{"compound": "PdPt2NiS8", "space_group": "C2/m", "method": "r2SCAN+rVV10", "remark": "doubtful: it includes the strain energy of another functional's geometry", "energy of mixing ΔE_mix (reference states: Pt3NiS8 and Pd3NiS8, both in space group R-3m) [meV per atom]": -0.252}
{"compound": "Pd2PtNiS8", "space_group": "C2/m", "method": "DFT (LDA)", "remark": "doubtful: it includes the strain energy of another functional's geometry", "energy of mixing ΔE_mix (reference states: Pt3NiS8 and Pd3NiS8, both in space group R-3m) [meV per atom]": -0.21}